Calculated properties

* amorphous InGaZnO4 (cooled at 270 K/ps), In atom (with a share of the trapped electrons; neighbours O at 2.15, 2.20, 2.20 and 2.24 Å; nearest metal Zn at 2.83 Å; 1.75 Å from the defect) at an O vacancy (charge 0; the missing O was bonded to 1 In and 2 Zn; nearest metals Zn at 1.4 Å, In at 1.7 Å, Zn at 1.8 Å, In at 3.2 Å and Zn at 3.5 Å): r2SCAN ΔSCF (remark: not checked against measurements; a learned potential made the glass; the structure isn't a minimum in HSE06) indium 3d core-level binding energy minus its mean value in the film without defects 0.12 eV
* monoclinic HfO₂, boron in an interstitial position, net magnetization 1 μB (q = -2), 0 μB (q = -3), metastable geometry for q = -3: DFT-HSE06 (remark: one charge is never the lowest (negative U)) (2-/3-) CTL above the VBM 4.81 eV, (2-/3-) CTL below the CBM 0.91 eV
* amorphous SiO2 with 4.1 Si-CH3 per nm², surface C atom (bonded to 3 H; 1.0 Å below the adsorbate-free surface's top heavy atom) beside reacted atomic F (bonded to the surface, from which CH3 came loose), coverage 0.69 per nm²: r2SCAN on r2SCAN+rVV10 geometries (remark: one small patch, and a learned potential made the glass; other products may be lower; less sure, as electrons probably drifted into a level that the hole pulls down) Bader charge on C in the core-hole state, including the charge of the hole -0.77 e, μ_spin(C) with the core hole 0.67 Bohr magnetons
* SiClF₃ adsorbate on NiSi₂(111), Si-terminated: r2SCAN+rVV10//rev-vdW-DF2 (remark: the same calculation in rev-vdW-DF2 missed its lab check) E_ads (negative if bound) -0.29 eV, ΔE_form (ref. HF(g), SiH₄(g), HCl(g), H₂(g)) -5.27 eV
* C₂H₆ adsorbed on the clean RuAl(110) surface, molecular adsorbate, areal density 1.00 nm⁻²: r2SCAN+rVV10 shortest adsorbate–surface H–Ru distance 2.17 Å, largest C-H bond length change upon adsorption 0.024 Å, largest change in carbon-carbon bond length on adsorption -0.007 Å
* clean p(2×2)-reconstructed Si(100) surface with buckled dimers, etch step (*Si)2(*SiBr)SiBr → the surface without it + SiBr2(g) (SiBr2 leaving, with its neighbour's Br; once the site has reacted with 1 Br2), surface unit cell of 1.18 nm²: r2SCAN+rVV10 (remark: not checked against measurements; for the first to leave a perfect terrace; it's only for a move to another site) reaction energy to the adsorbed products, before desorption 2.70 eV
* polar Pca2₁ Hf₀.₅Zr₀.₅O₂ with cation-site fractions of 3.12% Sc and 3.12% Ta, stress-free, one Hf₁₅Zr₁₅ScTaO₆₄ SQS, monodomain, 1 = long axis, 3 = polarization direction with fluorite as the nonpolar reference: DFT (LDA) (remark: not checked against measurements) elastic tensor component C44 91 GPa, elastic tensor component C55 97 GPa, elastic tensor component C66 137 GPa
* Pd3Bi2S2 (space group I213), r2SCAN structure: r2SCAN+SOC + Boltzmann transport with a constant mean free path (remark: not checked against measurements) three-axis-averaged transverse orbital Δρ/ρ(0) at Bℓ = 100 T nm (ℓ the mean free path) 2.1 %, three-axis-averaged transverse orbital Δρ/ρ(0) at Bℓ = 1000 T nm (ℓ the mean free path) 50 %, orbital LMR at B × MFP = 100 T nm (mean of three axes) 1.4 %, orbital LMR at B × MFP = 1000 T nm (mean of three axes) 23 %
* Σ31 (651)[-111] symmetric tilt grain boundary in bcc W: LAK + Landauer transport (remark: the same calculation in r2SCAN missed its lab check) specific resistance (resistance × area) 1.36 fΩ m², average electron reflection coefficient 49.1 %, area-normalized Landauer conductance 0.3614 ×10¹⁵ S/m²
* Si(001)-(2×1):H (H-capped apart from the reacting sites, first atom dimer-bonded to one As), reaction Cl* + H* → HCl(g) (recombinative desorption) at neighbouring atoms of two dimers in one row (Si-Cl and Si-H), no H on As, 2.36 nm² surface cell: RPBE//r2SCAN+rVV10 (remark: not checked against measurements) reaction energy ΔE_r to the isolated products 2.78 eV
* rhodium cluster (n = 3) on a bare MgO(100) substrate, adsorbed without reacting with the surface: DFT-PBEsol (remark: the same calculation in r2SCAN+rVV10 missed its lab check) energy of the heaped or upright form less the flat-lying form -0.56 eV
* RhSb (space group Pnma), r2SCAN structure, axes b < a < c: LAK specific Sharvin conductance, (001) plane 0.354 ×10¹⁵ S/m², specific Sharvin conductance, (100) plane 0.340 ×10¹⁵ S/m², specific Sharvin conductance, (010) plane 0.371 ×10¹⁵ S/m², specific Sharvin conductance, (110) plane 0.373 ×10¹⁵ S/m², specific Sharvin conductance, (101) plane 0.368 ×10¹⁵ S/m², specific Sharvin conductance, (011) plane 0.378 ×10¹⁵ S/m²